Calculated properties

Formula	Symmetry	Functional	Result
Ca3AgAu2	Cmmm	DFT-r2SCAN	plasma frequency 6.24 eV; rms Fermi velocity 7.09 ×10⁵ m/s; resistivity times mean free path 9.86 ×10⁻¹⁶ Ω m²; lowest plasma frequency 6.04 eV; highest plasma frequency 6.46 eV; resistivity times mean free path along best axis 9.47 ×10⁻¹⁶ Ω m²
L12 Pd3Fe	-	DFT-r2SCAN	plasma frequency 5.62 eV; rms Fermi velocity 6.22 ×10⁵ m/s; resistivity times mean free path 12.6 ×10⁻¹⁶ Ω m²; spin polarisation of current 66 %
Ba8P5Se	I-4, #82	r2SCAN+rVV10	plasma frequency 1.04 eV; rms Fermi velocity 1.27 ×10⁵ m/s; resistivity times mean free path 67.8 ×10⁻¹⁶ Ω m²; lowest plasma frequency 1.01 eV; highest plasma frequency 1.10 eV; resistivity times mean free path along best axis 58.3 ×10⁻¹⁶ Ω m²
Fe2TiP2	P-3m1, #164	DFT-r2SCAN	plasma frequency 2.57 eV; rms Fermi velocity 2.34 ×10⁵ m/s; resistivity times mean free path 18.3 ×10⁻¹⁶ Ω m²; lowest plasma frequency 2.29 eV; highest plasma frequency 3.06 eV; resistivity times mean free path along best axis 13.6 ×10⁻¹⁶ Ω m²
Ti2Si3	Fmmm, #69	DFT-r2SCAN	plasma frequency 2.34 eV; rms Fermi velocity 3.89 ×10⁵ m/s; resistivity times mean free path 36.1 ×10⁻¹⁶ Ω m²; lowest plasma frequency 2.11 eV; highest plasma frequency 2.63 eV; resistivity times mean free path along best axis 29.4 ×10⁻¹⁶ Ω m²
Bi5Sc6Sb	C2/m, #12	r2SCAN+rVV10	plasma frequency 2.56 eV; rms Fermi velocity 6.63 ×10⁵ m/s; resistivity times mean free path 50.9 ×10⁻¹⁶ Ω m²; lowest plasma frequency 2.52 eV; highest plasma frequency 2.60 eV; resistivity times mean free path along best axis 49.4 ×10⁻¹⁶ Ω m²
Sn4Rb3Br12	Im-3, #204	r2SCAN+rVV10	plasma frequency 1.99 eV; rms Fermi velocity 6.46 ×10⁵ m/s; resistivity times mean free path 82.4 ×10⁻¹⁶ Ω m²
ZrInSe2	C2/m, #12	r2SCAN+rVV10	plasma frequency 3.92 eV; rms Fermi velocity 5.61 ×10⁵ m/s; resistivity times mean free path 18.6 ×10⁻¹⁶ Ω m²; lowest plasma frequency 1.86 eV; highest plasma frequency 4.88 eV; resistivity times mean free path along best axis 12.5 ×10⁻¹⁶ Ω m²
PtAgAu	P3m1	DFT-r2SCAN	plasma frequency 6.98 eV; rms Fermi velocity 9.13 ×10⁵ m/s; resistivity times mean free path 9.50 ×10⁻¹⁶ Ω m²; lowest plasma frequency 5.72 eV; highest plasma frequency 7.53 eV; resistivity times mean free path along best axis 7.99 ×10⁻¹⁶ Ω m²
NbPdGa	I4mm	DFT-r2SCAN	plasma frequency 4.57 eV; rms Fermi velocity 5.49 ×10⁵ m/s; resistivity times mean free path 14.3 ×10⁻¹⁶ Ω m²; lowest plasma frequency 4.00 eV; highest plasma frequency 4.84 eV; resistivity times mean free path along best axis 11.9 ×10⁻¹⁶ Ω m²
ZnMo6Si	Pm-3, #200	DFT-r2SCAN	plasma frequency 4.48 eV; rms Fermi velocity 5.29 ×10⁵ m/s; resistivity times mean free path 13.2 ×10⁻¹⁶ Ω m²
La6Ir2SeS3	C2/m	r2SCAN+rVV10	plasma frequency 2.17 eV; rms Fermi velocity 2.89 ×10⁵ m/s; resistivity times mean free path 33.3 ×10⁻¹⁶ Ω m²; lowest plasma frequency 1.66 eV; highest plasma frequency 2.49 eV; resistivity times mean free path along best axis 26.7 ×10⁻¹⁶ Ω m²
Ga4Pd2MgSr	R-3m, #166	DFT-r2SCAN	plasma frequency 4.93 eV; rms Fermi velocity 7.20 ×10⁵ m/s; resistivity times mean free path 16.2 ×10⁻¹⁶ Ω m²; lowest plasma frequency 2.89 eV; highest plasma frequency 5.68 eV; resistivity times mean free path along best axis 13.0 ×10⁻¹⁶ Ω m²
Ga2Ta3	P4/mbm, #127	DFT-r2SCAN	plasma frequency 3.90 eV; rms Fermi velocity 5.74 ×10⁵ m/s; resistivity times mean free path 19.2 ×10⁻¹⁶ Ω m²; lowest plasma frequency 3.24 eV; highest plasma frequency 4.96 eV; resistivity times mean free path along best axis 11.8 ×10⁻¹⁶ Ω m²
Ca2Pt4GaGe3	P-4m2	DFT-r2SCAN	plasma frequency 4.58 eV; rms Fermi velocity 5.53 ×10⁵ m/s; resistivity times mean free path 13.3 ×10⁻¹⁶ Ω m²; lowest plasma frequency 2.59 eV; highest plasma frequency 5.30 eV; resistivity times mean free path along best axis 9.88 ×10⁻¹⁶ Ω m²
Cr2Mn21C6	P1	DFT-r2SCAN	plasma frequency 0.71 eV; rms Fermi velocity 0.72 ×10⁵ m/s; resistivity times mean free path 77.1 ×10⁻¹⁶ Ω m²; lowest plasma frequency 0.63 eV; highest plasma frequency 0.82 eV; resistivity times mean free path along best axis 61.8 ×10⁻¹⁶ Ω m²
InLa4Ge2	I-42d, #122	DFT-r2SCAN	plasma frequency 1.60 eV; rms Fermi velocity 1.76 ×10⁵ m/s; resistivity times mean free path 37.8 ×10⁻¹⁶ Ω m²; lowest plasma frequency 1.50 eV; highest plasma frequency 1.65 eV; resistivity times mean free path along best axis 35.7 ×10⁻¹⁶ Ω m²
Ba6AsSe2Cl3	C2/m, #12	r2SCAN+rVV10	plasma frequency 3.24 eV; rms Fermi velocity 6.41 ×10⁵ m/s; resistivity times mean free path 30.4 ×10⁻¹⁶ Ω m²; lowest plasma frequency 3.22 eV; highest plasma frequency 3.26 eV; resistivity times mean free path along best axis 30.4 ×10⁻¹⁶ Ω m²
InMn2Hf2	Cmmm, #65	DFT-r2SCAN	plasma frequency 2.59 eV; rms Fermi velocity 2.67 ×10⁵ m/s; resistivity times mean free path 20.9 ×10⁻¹⁶ Ω m²; lowest plasma frequency 1.53 eV; highest plasma frequency 3.40 eV; resistivity times mean free path along best axis 12.7 ×10⁻¹⁶ Ω m²
AuAgTe2Se2	P2/c, #13	r2SCAN+rVV10	plasma frequency 0.83 eV; rms Fermi velocity 3.74 ×10⁵ m/s; resistivity times mean free path 279 ×10⁻¹⁶ Ω m²; lowest plasma frequency 0.70 eV; highest plasma frequency 0.96 eV; resistivity times mean free path along best axis 216 ×10⁻¹⁶ Ω m²
Zn2Cu3Nb	P4/mmm, #123	DFT-r2SCAN	plasma frequency 6.57 eV; rms Fermi velocity 7.29 ×10⁵ m/s; resistivity times mean free path 8.88 ×10⁻¹⁶ Ω m²; lowest plasma frequency 4.77 eV; highest plasma frequency 7.31 eV; resistivity times mean free path along best axis 7.11 ×10⁻¹⁶ Ω m²
Ir2CrTi3	Cmmm, #65	DFT-r2SCAN	plasma frequency 2.93 eV; rms Fermi velocity 4.26 ×10⁵ m/s; resistivity times mean free path 27.3 ×10⁻¹⁶ Ω m²; lowest plasma frequency 2.76 eV; highest plasma frequency 3.02 eV; resistivity times mean free path along best axis 24.1 ×10⁻¹⁶ Ω m²
Y2C2F	C2/c, #15	DFT-r2SCAN	plasma frequency 2.60 eV; rms Fermi velocity 4.16 ×10⁵ m/s; resistivity times mean free path 31.5 ×10⁻¹⁶ Ω m²; lowest plasma frequency 1.08 eV; highest plasma frequency 3.46 eV; resistivity times mean free path along best axis 17.9 ×10⁻¹⁶ Ω m²
Mn2MgS4	I41/amd, #141	DFT-r2SCAN	plasma frequency 1.66 eV; rms Fermi velocity 2.72 ×10⁵ m/s; resistivity times mean free path 52.7 ×10⁻¹⁶ Ω m²; lowest plasma frequency 1.61 eV; highest plasma frequency 1.69 eV; resistivity times mean free path along best axis 48.8 ×10⁻¹⁶ Ω m²